Computed values

hexagonal gallium(III) nitride, complex formed by a substitutional Fe impurity at the Ga site and interstitial Li, charge 0, spin 2, about Cs symmetry, nucleus: Ga with 4 N at 1.91 to 1.96 Å, 3.15 Å from the atom with the most spin, mean of 2 alike; r2SCAN on HSE06 geometries; nuclear quadrupole coupling constant (NQCC) of gallium-69 -7.99 MHz; spin-up minus spin-down electron count in the atom's Voronoi cell 0.009 electrons
gaseous Cu(nacnac)(OH2), name: aqua(N,N'-dimethyl-2,4-pentanediiminato)copper; ωB97M-V//ωB97X-D3(BJ) (remark: not checked against measurements; a structure keeps a stray imaginary mode); adiabatic ionization potential 6.06 eV